Within AM05, barium strontium bismuth sulfide (BaSr3Bi2S) (I4mm) (remark: doubtful: the cell and its end members may not have kept one structure) is found to have a mixing energy relative to Sr4Bi2S and Ba4Bi2S in the I4/mmm structure of -40.73 meV/atom.
Ba3SrBi2S (Immm) was studied in r²SCAN (remark: doubtful: the cell and its end members may not have kept one structure), where its mixing energy relative to Sr4Bi2S and Ba4Bi2S in the I4/mmm structure equals -30.04 meV/atom.